* Ca2MgPd2 (Immm, no. 71): SCAN+rVV10 calculated band gap 0.0 eV